With DFT-r2SCAN, we obtain for calcium zinc silicide (Ca3Zn2Si3) (Cmcm) an optical dielectric constant (real part, 633 nm) of 11 and an ε″(633 nm) of 17. With DFT-r2SCAN, we obtain for intermetallic CaNi2Al10 (Cmcm) an optical dielectric constant (real part, 633 nm) of -14 and an ε″(633 nm) of 32.